First-principles data

compound	symmetry	system	functional	remark	result
α-cristobalite SiO₂(101) surface with 4.9 single silanol groups per nm²	-	C atom (bonded to H and 2 C; one of 3 alike) of intact adsorbed Sc(MeCp)3, adsorbed at a surface density of 0.61 × 10¹⁴ per cm²	r²SCAN+rVV10	partly dissociated, with a bond stretched by over 18%	bond length C-H 1.08 Å; shortest bond length C-C 1.40 Å; longest bond length C-C 1.43 Å; height above the adsorbate-free surface's top heavy atom 2.3 Å
free-standing monolayer 2H-MoS₂ with Te replacing S next to a vacancy of S in the opposite S plane	-	-	dielectric-dependent range-separated hybrid r²SCAN	such values missed their lab check	transition level above valence band (+1/0) 0.18 eV; transition level below conduction band (+1/0) 2.57 eV; transition level relative to the vacuum level (+1/0) -6.48 eV; transition level above valence band (0/-1) 2.05 eV; transition level below conduction band (0/-1) 0.70 eV; transition level relative to the vacuum level (0/-1) -4.61 eV
the reaction ZrCpCl3* + AlCl2* → ZrCpCl2* + AlCl3* on Al-terminated D023-ZrAl3(110)	-	-	optB88-vdW//rev-vdW-DF2	the same calculation in rev-vdW-DF2 missed its lab check; no saddle was found on the path	energy of the proposed path's top above the separately adsorbed reactants 0.07 eV
In-Ga-O in the amorphous phase (In:Ga at. ratio 2:1)	-	In atom (with a share of the trapped electrons; neighbours O at 2.14, 2.20 and 2.38 Å; nearest metal In at 3.33 Å; 2.53 Å from the defect) at interstitial H (charge -1; as a hydroxyl; nearest metals Ga at 2.4 Å, In at 2.5 Å, In at 2.7 Å, In at 2.9 Å and In at 3.0 Å)	LAK ΔSCF on r²SCAN geometries	not checked against measurements; a learned potential made the glass; the structure isn't a minimum in HSE06; it may ionize in a larger cell; metals trap two of the electrons, and in HSE06 such forms are almost never as stable as charge +1; without the cell's charged background, about 0.2 eV higher per unit of positive charge	core-level In 3d binding-energy shift (relative to its element's mean in the defect-free film) -1.21 eV
EtSH adsorbed on bare diamond(100), with symmetric dimers (2×1)	-	0.99 intact molecules per nm²	HSE06-D3//r²SCAN+rVV10	the same calculation in r2SCAN+rVV10 missed its lab check; at best metastable, as a reacted form is lower in r2SCAN+rVV10	adsorption energy (negative if bound) -0.49 eV
Ta₂AlC	P6₃/mmc	F diffusing interstitially, in the (001) plane, along the fastest axis	PBEsol + harmonic transition-state theory on rescaled r²SCAN geometries and vibrations	not checked against measurements; one saddle of the network is mostly a move of host atoms, with an assumed prefactor	log10 of the diffusivity in m²/s (100 °C) -26.2; log10 of the diffusivity in m²/s (400 °C) -17.4; log10 of the diffusivity in m²/s (800 °C) -13.3; activation energy of diffusion (Arrhenius slope at 400 °C) 1.46 eV; log10 of the diffusion prefactor D0 in m²/s (400 °C) -6.4
tungsten carbide	P6̄m2	freestanding 1.28 nm thick membrane with (0001) surface orientation, made, 9 atomic planes, W termination on each side, ordered H adsorption on the top surface at 6.8 atoms nm⁻², [11̄00] transport at 300 K	RPBE on rescaled r²SCAN geometries	not checked against measurements	ballistic conductance per width 6.75 G₀/nm; ballistic conductance per cross-sectional area 0.407 ×10¹⁵ S/m²; ratio to the bulk's ballistic conductance per area 1.48; ratio to the bulk's conductivity (at the same constant relaxation time) 1.25; ratio to the clean film's ballistic conductance (along the same crystal direction) 1.01
HF₂⁻-mediated Si–N bond breaking in the Si(OH)₃-NH₂ cluster model of silicon nitride in water	-	no explicit water beyond the model, etchant concentration 1 mol·L⁻¹, associative mechanism	ωB97M-V/C-PCM//B3LYP-D4	this method missed its lab check; with so few waters the separated reactants lie too high, so the etchant seems too reactive	Gibbs energy of the product complex relative to the separated reactants (25 °C) -24.3 kJ/mol
amorphous Si₃₀B₈O₇₂ (borosilicate glass, 4 B : 15 Si)	-	reaction Si-O + HCl → Si-Cl + H-O of one molecule with one Si-O bond, cleavage of one 1.62 Å bond chosen for a low-lying transition state, between an attacked Si bonded to 4 O and a leaving O bonded to 1 B and 1 Si with a bond angle of 136°	r²SCAN+rVV10	this method missed its lab check on reaction energies; the glass is a bond-switching model	free energy of reaction (each gas at 1 bar, 25 °C) 0.63 eV; free energy of reaction (each gas at 1 bar, 400 °C) 1.21 eV; free energy of reaction (each gas at 1 bar, 900 °C) 1.94 eV
TaN(100) (cubic, clean, distorted)	-	N atom (bonded to H, C and Si, and to Ta of the surface; one of 2 alike) of intact adsorbed SiH2(NHtBu)2, adsorbed at a surface density of 0.65 × 10¹⁴ per cm²	r²SCAN ΔSCF on r²SCAN+rVV10 geometries	not checked against measurements; the thin slab distorts; the surface is metastable, as it has a lower form; the slab is probably too thin, so it may be 0.4 eV off; the hole is probably overscreened in this small cell	core-level N 1s binding-energy shift (relative to N bonded to H, C and Si in gaseous SiH2(NHtBu)2, after adding the adsorbate-free surface's work function) -0.37 eV; final-state (screening) part of the N 1s shift (relative to N bonded to H, C and Si in gaseous SiH2(NHtBu)2, after adding the adsorbate-free surface's work function) -2.33 eV
Tl-doped GaP (F-43m, 7.7×10²⁰ cm⁻³, 3.12% of Ga sites substituted)	-	periodic charge-neutral doping, pristine r2SCAN lattice constants, SOC not included	LAK on r²SCAN geometries	the same calculation in HSE06 missed its lab check	computed change in the band gap on doping (between the host-like band edges) -0.044 eV
P on Si's site with added H near the interface of HfO2/SiO2 on Si0.75Ge0.25(001) strained to Si	-	7.3 Å into the Si0.75Ge0.25 from interface 1, the upper (001) face of Si0.75Ge0.25 against SiO2	DFT (r2SCAN)	one site in one model; a metastable level in HSE06; the passivant doesn't stay bonded at the defect; the same calculation in HSE06 missed its lab check	transition level above valence band of Si0.75Ge0.25 (+2/+1) 0.04 eV
parallel bilayer of GaSe-type AlS on GaS with its upper layer shifted 5/6 of the cell's long diagonal from AbbA AbbA stacking	-	sites lettered from the bottom, anions in capitals, strained to a common lattice, AbbA BccB is at 1/3	r²SCAN+rVV10	not checked against measurements	energy relative to AbbA BccB stacking 36.55 meV per unit cell; interlayer spacing between the facing atomic planes 3.571 Å; electrostatic potential step (vacuum above minus below) 14.5 mV
P on Si's site with added H near the interface of nitrided SiO2 on the polar faces of 4H-SiC	-	5.8 Å into 4H-SiC from interface 1, Si face (0001) of 4H-SiC against nitrided SiO₂	DFT (r2SCAN)	one site in one model; shallow levels aren't counted; the passivant doesn't stay bonded at the defect	stable charge with the Fermi level at the VBM of 4H-SiC 2 e; stable charge with the Fermi level at the CBM of 4H-SiC 0.00 e
first transition state in the aqueous cleavage of the Si-O bond of SiF3-OZr(OH)3 (a cluster model of a silicate of Zr) by HF2⁻	-	3 further explicit waters, etchant at 1 mol/L, associative path; at this point: Si-F forms	ωB97M-V/SMD//B3LYP-D4	-	Si-O Wiberg bond order (bond to the leaving group) 0.88; intrinsic atomic orbital charge on the central Si 2.06 e; intrinsic atomic orbital charge on the leaving O -0.96 e; Si-F Wiberg bond order (forming bond) 0.14
the gas-phase ligand exchange NbH2F3 + BH3 → NbH3F2 + BH2F	-	-	PBE0-D3(BJ)//ωB97X-D3(BJ)	not checked against measurements	reaction enthalpy at 298 K -27.0 kJ/mol
bilayer of α-In2Se3-type Al2Se3 (fourfold side up) on α-In2Se3-type Al2Se3 (fourfold side down) in AbBcA CaBbC stacking	-	stacking sequence read from the bottom up, capital letters denote anions	optB86b-vdW	not checked against measurements	interlayer shear mode of rigid layers 12.4 cm-1; interlayer breathing mode of rigid layers 26.3 cm-1
silicon	-	(Ag_Si–Hᵢ) defect complex, charge 0, spin 1, about C3v symmetry, nucleus: Si with 4 Si at 2.34 to 2.36 Å, 3.71 Å from the atom with the most spin, mean of 9 alike	hybrid DFT (HSE06)	not fully relaxed; the isotropic part lacks core polarization	isotropic ²⁹Si hyperfine coupling a -9.59 MHz; axial ²⁹Si hyperfine coupling b (A∥ = a + 2b) -1.97 MHz
added Rh atom in a-CaMgSi₂O₆	-	average of the lowest-energy sites of the cells	HSE06 on r²SCAN geometries	not checked against measurements; a learned potential made the glass	transition level above valence band (+3/+2) 1.99 eV; transition level above valence band (+2/+1) 2.85 eV; transition level above valence band (+1/0) 3.58 eV; transition level above valence band (0/-1) 3.72 eV
sphalerite-type Al₀.₇₅Sc₀.₂₅N with As on 4.17% of the anion positions	-	fully relaxed, single Al₃₆Sc₁₂N₄₆As₂ SQS	DFT (r2SCAN)	the same calculation in HSE06 missed its lab check	computed band gap (counting any defect levels) 2.4 eV
amorphous In-Ga-Zn-O (In:Ga:Zn = 1:2:1)	-	Zn atom (bonded to 4 O; 2.62 Å from the defect) at interstitial H (charge +1; as a hydroxyl; nearest metals Zn at 2.2 Å, Zn at 2.6 Å, Ga at 2.7 Å, Ga at 2.8 Å and In at 2.9 Å)	LAK on r²SCAN geometries	such values missed their lab check; a learned potential made the glass	quadrupole coupling C_Q of ⁶⁷Zn -24.6 MHz
In-Zn-O in the amorphous phase (In:Zn at. ratio 1:2)	-	In atom (bonded to 5 O; 3.28 Å from the defect) at an O vacancy holding two H (charge 0; as two H on metals; the missing O was bonded to 2 In and 2 Zn; nearest metals In at 2.1 Å, Zn at 2.2 Å, Zn at 2.4 Å, In at 2.8 Å and Zn at 3.0 Å)	DFT (r2SCAN)	not checked against measurements; a learned potential made the glass; includes a lasting rearrangement of the glass; with the core hole its sign may differ	initial-state In 1s binding-energy shift (relative to its element's mean in the defect-free film) 0.01 eV; initial-state In 1s binding-energy shift (relative to the same atom without the defect) 0.01 eV
In2O3 (Ia-3) with Se on 4.17% of the O sites (1.9×10²¹ cm⁻³)	-	periodic array of neutral dopants, at the undoped r2SCAN lattice	DFT (r2SCAN)	not checked against measurements	mean linear lattice strain if the cell were freed 1.194 %; linear lattice strain per dopant density 6.26 Å³; computed change in the band gap from the dopants' lattice strain alone -0.203 eV
regular Ga–O bond near the Al₂SiO₅/GaN(0001) interface	-	0.1 Å into the amorphous Al2SiO5 from interface 1, the Ga face, (0001), of GaN against Al2SiO5, total charge 0, reaction: Ga-O + H2 → Ga-H + H-O	RPBE	one path at one site in one model; not checked against measurements	forward barrier 1.25 eV
the reaction cyclo[C(CH3)N(CH3)SiHN(CH3)]* → SiHN(C(CH3)(NCH3))(CH3)* on Ni/Si-terminated NiSi(010) (axes b < a < c)	-	-	rev-vdW-DF2	-	Si-N distance in the transition state (breaking bond) 2.41 Å; magnitude of the transition state's imaginary frequency (rigid slab) 148 cm-1; net Bader charge on the adsorbate in the transition state -1.01 e; zero-point correction to the forward barrier -0.03 eV
Ge(100)-(2×1)-H phase with all dimers doubly occupied as H–Ge–Ge–H	-	band of the N-C stretch of CH3 bonded to N (mixed with the C-C stretch of CH3 bonded to C; the lower in wavenumber of 2 such; 3 modes per cell) at the reacting site after the step Ge-H* + Hf(NEtMe)4 → Ge-Hf(NEtMe)3* + HNEtMe, A_cell = 1.3 nm²	rev-vdW-DF2	the product may have lower forms	mean length of the stretching bonds 1.458 Å
In-Zn-O in the amorphous phase (In:Zn at. ratio 2:1)	-	In atom (bonded to 5 O; 3.25 Å from the defect) at an O vacancy (charge +2; the missing O was bonded to 3 In and 1 Zn; nearest metals In at 2.3 Å, In at 2.3 Å, In at 2.6 Å, Zn at 2.7 Å and In at 3.3 Å)	DFT (r2SCAN)	not checked against measurements; a learned potential made the glass; includes a lasting rearrangement of the glass; without the cell's charged background, about 0.2 eV higher per unit of positive charge; with the core hole its sign may differ	initial-state In 1s binding-energy shift (relative to its element's mean in the defect-free film) -0.08 eV; initial-state In 1s binding-energy shift (relative to the same atom without the defect) -0.09 eV
In-Ga-O in the amorphous phase (In:Ga at. ratio 3:1)	-	O atom (neighbours In at 2.05 Å (which has 4 O), In at 2.11 Å (6 O), In at 2.13 Å (4 O); 2.97 Å from the defect) at an O vacancy with one H 3.7 Å away (charge -1; as H on metal; the missing O was bonded to 2 In and 1 Ga; the metals nearest to the vacant site are In at 2.0 Å, In at 2.0 Å, In at 3.4 Å, In at 3.4 Å and In at 3.5 Å)	r²SCAN ΔSCF	not checked against measurements; a learned potential made the glass; metals trap two of the electrons, and in HSE06 such forms are almost never as stable as charge +1; without the cell's charged background, about 0.2 eV higher per unit of positive charge	core-level O 1s binding-energy shift (relative to its element's mean in the defect-free film) -0.68 eV
a free-standing (111) film of 6 cation layers cut from polar orthorhombic (Pca21) HfO2	-	polar axis c, with 1 × (OH⁻ added on the positive face and H⁺ added on the negative face), doped with 1 La for Hf and 1 interstitial H per 45 Å² cell, dopants in the outermost cation layer at the polarization's negative face	r²SCAN+rVV10	not checked against measurements; sensitive to the arrangement of H	change on doping in the vacuum-level step (polarization's positive face minus polarization's negative face) 0.93 eV
gallium nitride	-	(F_N–Ge_Ga) defect complex, spin state with total moment 1 μB for defect charge +2 and 0 μB for defect charge +1	HISS	one charge is never the lowest (negative U); the pair isn't bound at some charges; such values missed their lab check	emission width at 0 K (electron capture at charge +2) 0.49 eV; emission width at 0 K (hole capture at charge +1) 0.48 eV
gaseous SeH(NiPr2)⁻	-	doublet, in loosely held pieces, anion of: (diisopropylamido)hydridoselenium	ωB97X-D3(BJ)	-	Hirshfeld charge on the Se atom -0.75 e; Hirshfeld spin population on the Se atom 0.00
pre-reaction complex of the gas-phase protolysis Al(CH₃O)(CH₃)₂ + CH₃OH → Al(CH₃O)₂(CH₃) + CH₄	-	singlet state	PBE0-D3(BJ)//ωB97X-D3(BJ)	not checked against measurements	enthalpy at 298 K relative to the separated reactants -80.5 kJ/mol